Computed values

| Formula | Symmetry | Case | Theory | Remark | Result |
|---|---|---|---|---|---|
| beta-tungsten oxide (W10O29) | - | under +1.2% shear between [001] and [010] | r²SCAN | doubtful: the cells may differ in a second way, such as a distortion that only some of them made, so their differences needn't come from the stated change | average nearest-neighbor distance 1.821 angstrom |
| Y2Al3Si2 | #12 | (100)-plane biaxial strain: -3.6%, cell clamped out of plane | r²SCAN | - | average nearest-neighbor distance 2.584 angstrom; minimum first-shell distance around Si 2.344 angstrom; longest Si bond length in the first coordination shell 2.950 angstrom |
| NbCu3 | #221 | in the NbRu3 lattice | GGA-PBEsol | - | average nearest-neighbor distance 2.723 angstrom; average of the 12 shortest interatomic distances from the Cu site 2.723 angstrom |
| Ti3IrNi3Si5 | #160 | in the V3IrNi3Si5 lattice | GGA-PBEsol | - | average nearest-neighbor distance 2.326 angstrom; average of the 10 shortest interatomic distances from the Ti site 2.623 angstrom |